First-principles data

With HSE06 hybrid DFT, we obtain for ordered Hg₂Br₀.₅Cl₀.₅ (No. 160) a calculated least direct gap of 1.79 eV. With HSE06 hybrid DFT, we obtain for CsCdScTe3 (Cmcm) a calculated least direct gap of 1.85 eV. With HSEsol, we obtain for CsLaPo₂ (No. 160) a calculated least direct gap of 2.49 eV, a density of 6.41 g/cm³ and an energy above competing phases of 14 meV/atom. Calculations on thallium monochloride (No. 221) with HSEsol yield a calculated least direct gap of 2.58 eV, a calculated band gap with spin-orbit coupling of 2.06 eV, a density of 7.35 g/cm³ and an energy above competing phases of 9 meV/atom. Experimentally, it has a smallest direct gap of 3.41 eV (CsCl structure, 4.2 K, X6+ to X6-), a band gap of 3.2 eV (cubic) and a density of 7 g/cm³ (288 to 298 K). Calculations on the ruthenium molybdenum selenide RuMo₂Se₄ (No. 1) with r2SCAN meta-GGA yield a calculated least direct gap of 0.65 eV. Experimentally, RuMo2Se4 (Chevrel phase, R-3) has a band gap of 1.3 eV. With HSE06 hybrid DFT, we obtain for AsLa₂LiS₃Sr (No. 31) a calculated least direct gap of 0.94 eV. With DFT (PBE), we obtain for Na₄Se₄Si (No. 114) a calculated least direct gap of 1.97 eV. With HSE06 hybrid DFT, we obtain for elpasolite Cs₂F₆InNa a calculated least direct gap of 7.97 eV. With HSEsol, we obtain for the lead magnesium chloride PbMg₂Cl₆ (No. 162) a calculated least direct gap of 5.17 eV, a calculated band gap with spin-orbit coupling of 4.12 eV, a density of 3.51 g/cm³ and an energy above competing phases of 18 meV/atom. With r2SCAN+U, we obtain for Ag₂MnO₆Te (No. 146) a calculated least direct gap of 1.51 eV. Calculations on B₂O₇SiSr₂ (No. 113) with HSE06 hybrid DFT yield a calculated least direct gap of 7.07 eV, a density of 4.20 g/cm³ and an energy above competing phases of 67 meV/atom. With HSE06 hybrid DFT, we obtain for ordered MoTe₁.₄Se₀.₆ (No. 8) a calculated least direct gap of 1.53 eV. With HSE06 hybrid DFT, we obtain for the thallium silver copper selenide TlAg₄CuSe₃ (No. 39) a calculated least direct gap of 0.79 eV. Calculations on the silver copper oxide AgCuO (No. 139) (spin polarisation off) with HSE06 hybrid DFT yield a calculated least direct gap of 2.36 eV and a density of 6.34 g/cm³. Calculations on the sodium lithium aluminum arsenide Na₂LiAlAs₂ (No. 72) with HSE06 hybrid DFT yield a calculated least direct gap of 2.28 eV. Calculations on the calcium nickel oxide CaNiO₂ (No. 166) with r2SCAN meta-GGA yield a calculated least direct gap of 2.96 eV. With HSE06 hybrid DFT, we obtain for the sodium indium fluoride NaInF₄ (No. 14) a calculated least direct gap of 6.71 eV and a density of 4.01 g/cm³. With HSE06 hybrid DFT, we obtain for the calcium magnesium phosphide Ca₂MgP₂ (No. 26) a calculated least direct gap of 2.00 eV, a density of 2.31 g/cm³ and an energy above competing phases of 97 meV/atom. Calculations on Mn₂O₁₀Sb₃ (No. 12) with HSE06 hybrid DFT yield a calculated least direct gap of 0.80 eV. With HSE06 hybrid DFT, we obtain for 2-manganese tetraphosphide (No. 2) a calculated least direct gap of 1.70 eV. In the lab, MnP4 (monoclinic 8-layer (8L), C2/c) shows a band gap of 0.28 eV (single crystal, thermal gap, twice the resistivity activation energy, resistivity vs temperature). With r2SCAN+U+rVV10, we obtain for NaMnGe2O6 (C2/c) a calculated least direct gap of 1.24 eV. With HSEsol, we obtain for the sodium silver tin selenide NaAgSnSe₂ (No. 129) a calculated least direct gap of 0.66 eV, a density of 5.80 g/cm³ and an energy above competing phases of 29 meV/atom. Calculations on the iron hafnium oxide FeHf₂O₅ (No. 63) with DFT (PBE) yield a calculated least direct gap of 0.30 eV. With r2SCAN+U, we obtain for the cesium rubidium chromium oxide Cs₂RbCrO₄ (No. 59) a calculated least direct gap of 0.73 eV. Calculations on As₃RbSi₃ (No. 10) with HSE06 hybrid DFT yield a calculated least direct gap of 1.98 eV. Calculations on the manganese chromium oxide Mn₃CrO₆ (No. 206) with r2SCAN+U yield a calculated least direct gap of 0.81 eV. Calculations on the cadmium cobalt oxide CdCoO₃ (No. 2) with r2SCAN+U yield a calculated least direct gap of 1.39 eV. With HSE06 hybrid DFT, we obtain for TlScSe2 (P63/mmc) a calculated least direct gap of 2.28 eV. Calculations on Cl₂Pt₃S₂ (No. 71) with HSE06 hybrid DFT yield a calculated least direct gap of 2.22 eV. Calculations on the strontium zinc fluoride Sr₄Zn₃F₁₄ (No. 189) with r2SCAN meta-GGA yield a calculated least direct gap of 5.68 eV. Calculations on barium monoferrite (No. 182) with HSE06 hybrid DFT yield a calculated least direct gap of 4.83 eV, a density of 4.55 g/cm³ and an energy above competing phases of 17 meV/atom. Experiment gives BaFe2O4 (hexagonal, P63/mmc) a density of 4.78 g/cm³ (298 K, X-ray). Calculations on zinc pyrosulfate (No. 5) with HSE06 hybrid DFT yield a calculated least direct gap of 6.94 eV, a density of 3.28 g/cm³ and an energy above competing phases of 32 meV/atom.